1. amorphous In-Ga-Zn oxide (In:Ga:Zn = 4:1:1), O atom (bonded to 3 In; to 3 In and 1 Zn without the defect; 1.48 Å from the defect) at interstitial H (charge +1; as a hydroxyl; nearest metals Zn at 2.3 Å, In at 2.6 Å, Ga at 2.7 Å, In at 2.7 Å and In at 2.9 Å): DFT (r2SCAN) (remark: not checked against measurements; a learned potential made the glass; includes a lasting rearrangement of the glass; without the cell's charged background, about 0.2 eV higher per unit of positive charge; with the core hole its sign may differ) initial-state O 1s core-level binding energy shift relative to the O average in the defect-free film 0.14 eV, initial-state ΔBE(O 1s) vs. the same atom without the defect 0.21 eV